Q: What does HSEsol give for a sheet of Si3H (space group P-3m1) (1 layer)?
A: The calculated Eg is 1.47 eV.

Q: What does PBE give for ordered Sc0.8In0.2N (space group C2/m)?
A: The me* is 0.41 m_e.

Q: What does LDA give for RhHfSi (space group P-62m)?
A: The density of states within about 0.4 eV of the Fermi energy is 0.553 states/eV per atom.

Q: What does PBEsol give for an ordered PbSe0.5Te0.5(11-20) slab (space group R-3m) (9.0 Å thin film)?
A: The ionization potential (IP) is 4.75 eV.

Task: estimate the r2SCAN+D3(BJ) result for neutral Ge(Cd) in stannite copper cadmium germanium selenide (32-atom supercell, referenced to the pure elements) (remark: doubtful: it includes the strain energy of another functional's geometry).
Answer: defect formation enthalpy ΔHf 1.89 eV

Q: What does LDA give for a (110) slab of PbTe (lead telluride) (space group Fm-3m) (13.5 Å thin film)?
A: The average distance from each atom to its closest neighbor is 3.037 angstrom, the film thickness (nucleus to nucleus) is 11.51 angstrom and the minimum atomic pair distance r_min is 3.016 angstrom.

Task: estimate the PBE result for O substituting for N (site 1 of 2) in Hf2CN (space group C2/m) (12.5% O) (remark: doubtful: the average over energy may be far from the value at the Fermi level itself, and can even change the other way).
Answer: density of states within about 0.4 eV of the Fermi energy 0.264 states/eV per atom

Q: What does PBE give for neutral V(Be) in tetragonal beryllium sulfate (supercell size: 30 atoms)?
A: The total spin magnetic moment of the cell is 2 μB and the largest atomic spin magnetic moment is 0.238 μB.